Calculated properties

Crystal, Symmetry, Theory, Remark, ΔH_mix relative to NiAu4Ag (P4/mmm) and NiIn4Ag (P4/mmm) [meV per atom]
NiIn3AuAg, I4/mmm, GGA-PBEsol, doubtful: the cell and its end members may not have kept one structure, -22.90
Ni2In5Au3Ag2, Imm2, r2SCAN meta-GGA, doubtful: the cell and its end members may not have kept one structure, -70.40